{"compound": "Sc2Mo2C3", "space_group": "C2/m, #12", "system": "(001) surface plane, 5.2 Å thick film", "method": "DFT-r2SCAN", "density of states within about 0.2 eV of the Fermi energy [states/eV per atom]": 0.644}
{"compound": "Ga5AlP5As", "space_group": "P3m1, #156", "method": "MS1", "calculated maximum gap around the Fermi energy [eV]": 1.504, "calculated ε(lowest unoccupied) − ε(highest occupied) [eV]": 1.504}
{"compound": "YNbAsO", "space_group": "P4/nmm, #129", "system": "(100) surface plane, 9.8 Å thick film", "method": "HISS", "remark": "doubtful: it includes the strain energy of another functional's geometry", "γ_surf [J/m²]": 1.64}
{"compound": "BiBr", "space_group": "P-1", "system": "Sn substituting for Bi (site 3 of 4), 1 in 16", "method": "rVV10", "calculated ε(lowest unoccupied) − ε(highest occupied) [eV]": 0.000}
{"compound": "Pb2CdS3", "space_group": "Imm2, #44", "system": "(100) surface plane, 4.2 Å thick film", "method": "DFT-HSE06", "calculated band gap [eV]": 2.53}
{"compound": "LaZrNbN3", "space_group": "P21/m, #11", "method": "DFT-PBEsol", "density of states within about 0.4 eV of the Fermi energy [states/eV per atom]": 0.341, "Voigt–Reuss–Hill shear modulus [GPa]": 121.9, "Young's modulus (Voigt–Reuss–Hill average) [GPa]": 309.4, "νH": 0.269, "polycrystalline longitudinal sound velocity [km s⁻¹]": 7.067, "S-wave velocity of the polycrystalline material [km s⁻¹]": 3.974}
{"compound": "PtIn2", "space_group": "Fm-3m, #225", "system": "substitutional Ge on the In site (Ge_{In}), site fraction 1/16", "method": "PET-MAD-S 1.6 (machine-learned potential)", "energy of substitution [eV]": 0.52}
{"compound": "TaIrCo", "space_group": "P63/mmc, #194", "system": "(10-10) surface plane, 7.3 Å thick film", "method": "PET-OMat-S (machine-learned potential)", "γ_surf [J/m²]": 2.39}
{"compound": "Ta7Ru6B8", "space_group": "P6/m", "method": "HISS", "density of states within about 0.4 eV of the Fermi energy [states/eV per atom]": 0.260}
{"compound": "SrRh2B2", "space_group": "Fddd, #70", "system": "substitutional O on the B site (O_{B}), site fraction 1/12", "method": "OFR2", "density of states within about 0.4 eV of the Fermi energy [states/eV per atom]": 0.286}
{"compound": "Zr4TaC4", "space_group": "I4/m, #87", "method": "DFT-PBEsol", "remark": "without LO-TO splitting", "highest-frequency Γ mode without LO–TO splitting [cm^-1]": 651}
{"compound": "ScHf3Pt2", "space_group": "Pmc21, #26", "method": "DFT-PBEsol", "remark": "without LO-TO splitting", "highest-frequency Γ mode without LO–TO splitting [cm^-1]": 240}
{"compound": "Nb5VMoMn", "space_group": "Amm2, #38", "method": "SevenNet-0 (machine-learned potential)", "ΔHf [eV atom⁻¹]": -0.04}
{"compound": "CaRuCoSi2", "space_group": "I-4m2, #119", "system": "(100) surface plane, 8.0 Å thick film", "method": "PBEsol+DMFT", "long-time d-shell moment in the paramagnet (maximum over sites) [Bohr magnetons]": 0.497, "largest instantaneous d-shell moment m_inst [Bohr magnetons]": 1.399, "quasiparticle mass enhancement": 1.409}
{"compound": "CeO", "space_group": "Fm-3m, #225", "system": "(001) surface plane, 7.4 Å thick film", "method": "DFT-HSE06", "density of states within about 0.2 eV of the Fermi energy [states/eV per atom]": 0.750}
{"compound": "VAl2Cl8", "space_group": "C2/c, #15", "system": "neutral Al vacancy (Vac_{Al}), 44-atom cell, μi = μi(pure element)", "method": "HSE06+D3(BJ)", "remark": "doubtful: it includes the strain energy of another functional's geometry", "formation energy E_f [eV]": 5.12}
{"compound": "Ag4CuIn", "space_group": "P3m1, #156", "method": "DFT-PBEsol", "compression modulus [GPa]": 106}
{"compound": "ordered BaCu2Te1.25Se0.75", "space_group": "Pm, #6", "method": "DFT-PBEsol", "average nearest-neighbor distance around Te (CN = 4) [Å]": 2.628}
{"compound": "Mo2N3", "space_group": "Cm, #8", "system": "neutral N interstitial (N_{i}), 30-atom simulation cell", "method": "PBE0", "remark": "doubtful: the moment doesn't fit the electron count, so bands are partly filled on this k-mesh", "net spin magnetization integrated over the cell [Bohr magnetons]": 1.25, "highest spin moment of any atom [Bohr magnetons]": 0.564}
{"compound": "PdCuZnAl", "space_group": "P4mm", "system": "Li substituting for Zn, 1 in 8", "method": "DFT-HSE06", "density of states within about 0.4 eV of the Fermi energy [states/eV per atom]": 0.225}
{"compound": "B2NP", "space_group": "Pmn21, #31", "system": "(100) surface plane, 12.9 Å thick film", "method": "r2SCAN+D3(BJ)-ATM", "γ_surf [J/m²]": 0.12}
{"compound": "AgCuNiSn", "space_group": "R-3m, #166", "system": "(10-10) surface plane, 6.3 Å thick film", "method": "DFT-HSE06", "calculated band gap [eV]": 0.00}
{"compound": "rutile VO2", "system": "substitutional W on the vanadium site (W_{V}), 12.5% W substitution", "method": "DFT-PBEsol", "density of states within about 0.4 eV of the Fermi energy [states/eV per atom]": 0.496, "spin polarization near EF [%]": 66.60, "net spin magnetization integrated over the cell [Bohr magnetons]": 8.865, "highest spin moment of any atom [Bohr magnetons]": 1.258}
{"compound": "Mg8LaAg4", "space_group": "I4/mmm", "system": "Pb substituting for Ag, 6.25% Pb", "method": "DFT-r2SCAN", "a [Å]": 9.936, "unit-cell edge length c [Å]": 5.641, "average nearest-neighbor distance at the 10-coordinate dopant site [Å]": 3.026, "volumetric strain based on volume per atom [%]": 1.221}
{"compound": "Hg3S2Se", "space_group": "Cmc21, #36", "method": "Stillinger-Weber (force field)", "frequency of the lowest Γ-point optical mode (negative values denote imaginary frequencies) [cm^-1]": 51.17}
{"compound": "Fe2PtAl3", "space_group": "P4/mmm", "method": "DFT-r2SCAN", "density of states within about 0.2 eV of the Fermi energy [states/eV per atom]": 0.672, "spin polarization near EF [%]": -42.43, "highest spin moment of any atom [Bohr magnetons]": 0.195}
{"compound": "Ba2Bi2O2Te3", "space_group": "C2/m, #12", "system": "neutral Te vacancy (V_{Te}) (6-fold site), 27-atom simulation cell", "method": "r2SCAN+SOC", "calculated maximum gap around the Fermi energy [eV]": 0.545, "calculated ε(lowest unoccupied) − ε(highest occupied) [eV]": 0.545}
{"compound": "ZnRhF6", "space_group": "R-3", "method": "DFT-PBEsol", "density of states within about 0.2 eV of the Fermi energy [states/eV per atom]": 0.825, "spin polarization near EF [%]": -95.31, "highest spin moment of any atom [Bohr magnetons]": 0.571}
{"compound": "Cu2ZnAlSe4", "space_group": "I-42m, #121", "system": "neutral Zn vacancy (V_{Zn}), 32-atom simulation cell", "method": "HISS", "density of states within about 0.4 eV of the Fermi energy [states/eV per atom]": 0.459}
{"compound": "W3VS6Se2", "space_group": "Imm2, #44", "system": "neutral antisite Se on the W sublattice (Se_{W}) (next to 6 S), 24-atom simulation cell", "method": "optB88-vdW", "density of states within about 0.4 eV of the Fermi energy [states/eV per atom]": 0.285}
{"compound": "MgHfO3", "space_group": "R-3, #148", "method": "HSEsol", "remark": "doubtful", "harmonic average of the effective mass of holes over crystal directions [m0]": 2.045}
{"compound": "BaSr2TaN3", "space_group": "Amm2, #38", "method": "DFT-HSE06", "remark": "doubtful", "harmonic average of the effective mass of holes over crystal directions [m0]": 1.074}